{"formula": "VZrCa2O6", "sg": "C2/m, No. 12", "xc": "r²SCAN+U", "zirconium 4d occupation number per atom": 1.9, "occupied Zr 4d band centre relative to the VBM [eV]": -4.35, "vanadium 3d occupation number per atom": 2.9, "occupied V 3d band centre relative to the VBM [eV]": -3.60, "oxygen 2p occupation number per atom": 5.1, "occupied O 2p band centre relative to the VBM [eV]": -3.34}
{"formula": "SrCaCuO3", "sg": "Imm2", "xc": "r2SCAN meta-GGA", "∂Eg/∂p [meV/GPa]": 0.7, "calculated band gap volume deformation potential [eV]": -0.08, "calculated change in the smallest direct energy gap per unit volumetric strain [eV]": -0.18, "volume dependence of the magnetic moment, ∂ln m/∂ln V": 0.15, "bulk modulus −V(∂P/∂V) [GPa]": 112}
{"formula": "ordered V3In0.25Al0.75", "sg": "Pmmm, No. 47", "xc": "r2SCAN meta-GGA", "atomic volume [Å3/atom]": 15}
{"formula": "Mg2SiSe4", "sg": "I-42m, No. 121", "xc": "r²SCAN+rVV10", "modulus of elasticity in shear [GPa]": 13.3, "Young's modulus E [GPa]": 35.2, "ν": 0.32, "density [g/cm³]": 3.51, "bulk modulus −V(∂P/∂V) [GPa]": 33.5, "universal anisotropy": 2.0}